DFT results

ScAl3N4 (Cc) | PBE | E − E(Cm order, 42% unlike pairs) -8.203 meV atom⁻¹